the gas-phase protolysis HfF4 + CH3C(O)OH → Hf(CH3C(O)O)F3 + HF was studied in ωB97X-D3(BJ), where its new Hf–O bond length in the first product equals 2.16 Å, its Mayer's bond order for the new hafnium-oxygen bond in the first-listed product equals 1.08, its net atomic charge of Hf in the first product by Hirshfeld partitioning equals 0.95 e, its new H–F bond length in the second product equals 0.93 Å and its Mayer bond order of the new H-F bond in the second product equals 0.97.
Within ωB97X-D3(BJ), the product complex of the gas-phase protolysis Hf(CH3O)4 + PH3 → Hf(CH3O)3(PH2) + CH3OH (singlet) is found to have a Hf-O internuclear distance for the bond broken in going from reactants to products of 2.36 Å, a bond order (Mayer) of the Hf–O bond broken on going from reactants to products of 0.29, a H-P internuclear distance for the bond broken in going from reactants to products of 3.73 Å, a bond order (Mayer) of the H–P bond broken on going from reactants to products of 0.00, a hafnium–phosphorus distance for the bond that the reaction forms of 2.63 Å and a Hf–P Mayer BO (bond made in the reaction) of 0.92.